gaseous MoO(Me-amd), name: (N,N'-dimethylacetamidinato)oxomolybdenum by ωB97M-V//ωB97X-D3(BJ) => spin multiplicity of the ground state 4